compound; symmetry; system; expt.; functional; remark; static dielectric constant ε_0
SnIn2MgO6; R3, No. 146; -; -; DFT (PBEsol); -; 12
Na2Sc2S3Te; C2; -; -; DFT (PBEsol); -; 11
Mg5CaSe6; C2/m, No. 12; (100) plane strained biaxially by +1%; -; r2SCAN meta-GGA; -; 19
copper gallium diselenide; I-42m, No. 121; -; CuGaSe2 (chalcopyrite, I-42d): static permittivity 11 (300 K, directional average, (2 perpendicular + parallel)/3, IR reflectivity); DFT (PBEsol); -; 12
Rb4I3BrF4; Amm2, No. 38; +1.5% strain along [001], no Poisson relaxation; -; DFT (PBEsol); -; 10
K4H3F; I4/mmm, No. 139; under 1.5 GPa pressure; -; DFT (PBEsol); -; 7
Be3Zn3S5Se; P3m1; -; -; DFT (PBEsol); -; 8
Bi3SbO2Se4; Cm, No. 8; -; -; DFT (PBEsol); doubtful; 61